## B1 LaN
r²SCAN results
remark: doubtful: it includes the strain energy of another functional's geometry
E_form: -1.59 eV per atom
observed: formation enthalpy = -72 kcal/mol (NaCl type)

## monoclinic NbMo3S6Se2 (space group Pm)
PBE+D3(BJ) results
calculated E_gap: 0.00 eV